First-principles data

compound & space group & functional & remark & result \\
\hline
Ti3GaN2 & P63/mmc, No. 194 & r2SCAN & - & length of lattice vector a 2.998 Å; unit-cell parameter c 18.11 Å; mass density 5.683 g/cm^3; mean nearest-neighbor separation 2.193 Å; shortest Ga–neighbor distance in the first coordination shell 2.768 Å; d_max from Ga to its first coordination shell 2.998 Å \\
MnP-type molybdenum monoarsenide & - & SevenNet-l3i5 (machine-learned potential) & - & atomic volume 16.5 Å3/atom \\
Sb4MnSe8 & R-3m, No. 166 & PET-OMat-S (machine-learned potential) & - & arithmetic mean of the Voigt and Reuss shear moduli 19.13 GPa; Young's modulus (Voigt–Reuss–Hill average) 48.92 GPa; C11 70.64 GPa; C12 29.13 GPa; C13 22.38 GPa; C33 49.39 GPa \\
Pb4Bi4Se5Te5 & Pm, No. 6 & GFN1-xTB (tight binding) & without LO-TO splitting & top zone-centre optical mode 202 cm^-1 \\